Crystal & Symmetry & System & Method & Remark & Result \\
\hline
monoclinic Li₆Mn₅SbO₁₂ & C2/m, #12 & - & PBE+U & - & largest spin moment on one atom 4.590 μB \\
CsLiFeS2 & Cmme & spins parallel & PBEsol & - & largest spin moment on one atom 3.200 μB \\
rhombohedral TiAlO₃ & R3̄, #148 & (0001) in-plane biaxial strain of +1% & HSE06 & - & largest spin moment on one atom 0.862 μB \\
tetragonal Hf₃MnPd₁₂ & P4/mmm, #123 & [001]–[110] shear strain: +3% & HSE06 & doubtful: the result may have an error that comes from the set-up or the analysis & largest spin moment on one atom 4.562 μB \\
cubic Mn₂CoZn & F4̄3m, #216 & - & PBEsol+SOC & not the ground state & largest spin moment on one atom 3.234 μB; largest orbital moment on one atom, in size 0.057 μB \\
monoclinic KRuO₃ & P2₁/c, #14 & - & optPBE-vdW & - & largest spin moment on one atom 0.613 μB \\
YTiTa2O8 & I-4 & - & HSE06 & - & largest spin moment on one atom 0.908 μB \\
trigonal RbMnBiCl₆ & P312, #149 & in the unit cell of CsMnBiCl₆ & HSE06 & - & largest spin moment on one atom 4.566 μB \\